formula	case	functional	remark	Δ_rH(298 K) [kJ/mol]
homogeneous gas reaction in which MoO₂F₂ and SiH₂I₂ swap ligands to yield MoO₂FI and SiH₂FI	-	PW6B95-D3(BJ)//ωB97X-D3(BJ)	not checked against measurements	-55.6
gas-phase reaction TaH₃Cl₂ + H₂ → TaH₄Cl + HCl	-	PW6B95-D3(BJ)//ωB97X-D3(BJ)	the same calculation in ωB97M-V missed its lab check on transition metals' reaction enthalpies	199.6
the gas-phase ligand exchange SnHCl3 + SiH4 → SnH2Cl2 + SiH3Cl	-	r2SCAN-D4//ωB97X-D3(BJ)	not checked against measurements	-6.7
protolysis reaction NbBr₅(g) + HN(CH₃)₂(g) → Nb(N(CH₃)₂)Br₄(g) + HBr(g)	-	r2SCAN-D4//ωB97X-D3(BJ)	the same calculation in ωB97M-V missed its lab check on transition metals' reaction enthalpies	-2.8
the gas-phase ligand exchange Pt(acac)2 + SiH2I2 → Pt(acac)I + SiH2IOC(CH3)(CHC(CH3)(O))	acac: acetylacetonate	PBE0-D3(BJ)//ωB97X-D3(BJ)	not checked against measurements	81.4
homogeneous gas reaction in which RuOF₄ and Zn(C₂H₅)₂ swap ligands to yield RuO(C₂H₅)F₃ and Zn(C₂H₅)F	-	r2SCAN-D4//ωB97X-D3(BJ)	not checked against measurements	-163.4
the gas-phase protolysis Ta((CH3)3CN)(N(CH3)2)3 + HCOOH → Ta((CH3)3CN)(N(CH3)2)2(HCOO) + HN(CH3)2	-	PBE0-D3(BJ)//ωB97X-D3(BJ)	the same calculation in ωB97M-V missed its lab check on transition metals' reaction enthalpies	-76.0
Ta(N(CH₃)₂)5 + CH₃ → Ta(CH₃NCH₂)(N(CH₃)₂)4 + CH₄ in the gas phase	-	PW6B95-D3(BJ)//ωB97X-D3(BJ)	the same calculation in ωB97M-V missed its lab check on transition metals' reaction enthalpies	-83.1
insertion Ta(CH₃)₃Cl₂(g) + SiHCl(g) → Ta(SiHClCH₃)(CH₃)₂Cl₂(g)	-	PW6B95-D3(BJ)//ωB97X-D3(BJ)	the same calculation in ωB97M-V missed its lab check on transition metals' reaction enthalpies	-212.3
the gas-phase protolysis BBrI2 + HI → BI3 + HBr	-	CCSD(T)//ωB97X-D3(BJ)	-	10.7
gas-phase reaction SnCl₂ + HI → SnClI + HCl	-	PBE0-D3(BJ)//ωB97X-D3(BJ)	-	-17.3
homogeneous gas reaction in which WH₂(O)Cl₂ and AlH₃ swap ligands to yield WH₃(O)Cl and AlH₂Cl	-	PW6B95-D3(BJ)//ωB97X-D3(BJ)	not checked against measurements	-58.0